short-circuited TiN(111)/Hf0.5Zr0.5O2(001)/TiN(111) capacitor with a polar Pca2_1 film and Ti-terminated electrodes, 8 cation planes thick, ordered alloy, rock-salt TiN strained to fit the film, abrupt single-domain model, polarization counted from cubic fluorite, with Mo in place of the metal of the electrode's first plane at its top interface, polarized away from the top interface, at the interface that the polarization points away from; r²SCAN+rVV10 (remark: not checked against measurements; the film became distorted at an interface); 2D density of O(film)···Mo(electrode) close contacts: 22.7 per nm²; minimum O(film)–Mo(electrode) interatomic distance d_min: 2.11 angstrom; mean contact distance between the film's oxygen and the electrode's molybdenum atoms: 2.22 angstrom; 2D density of Zr(film)···Mo(electrode) close contacts: 13.9 per nm²; minimum Zr(film)–Mo(electrode) interatomic distance d_min: 2.77 angstrom; mean contact distance between the film's zirconium and the electrode's molybdenum atoms: 3.27 angstrom